Calculated properties

crystal	space group	system	method	result
Hf4PtPd	P4/mmm	-	PET-MAD-S 1.6 (machine-learned potential)	bulk modulus 128 GPa
GeAs<sub>2</sub>Te<sub>4</sub>	R-3m	-3.6% uniaxial strain along [1-100], other dimensions held	LDA	energy relative to the unstrained cell 12.62 meV/atom; uniaxial stress, positive in tension -4.349 GPa
ordered In<sub>0.6</sub>Ga<sub>0.4</sub>N	Imm2	-	PET-MAD-S 1.6 (machine-learned potential)	bulk modulus 155 GPa
chalcopyrite zinc tin nitride	-	at 7.5 GPa	LDA	volume 12.6 Å³ per atom
Ga<sub>2</sub>GeSe	I-42d	at 2 GPa	HSE06	lattice constant a 5.689 Å; lattice constant c 11.50 Å; density 5.192 g/cm³; mean distance to the nearest neighbour 2.442 Å; shortest distance from Se to its first shell of neighbours 2.539 Å; longest distance from Se to its first shell of neighbours 2.539 Å
cubic perovskite MoPbO<sub>3</sub>	-	-	HSE06	volume 12.6 Å³ per atom
In<sub>3</sub>BN<sub>2</sub>P<sub>2</sub>	P-4m2	+1.5% biaxial strain in the (001) plane	r2SCAN	lattice constant a 3.606 Å; lattice constant c 10.47 Å; density 5.428 g/cm³; mean distance to the nearest neighbour 2.146 Å; shortest distance from B to its first shell of neighbours 2.089 Å; longest distance from B to its first shell of neighbours 2.089 Å
CdLa<sub>2</sub>Ba	P4mm	-	r2SCAN	formation energy -0.13 eV per atom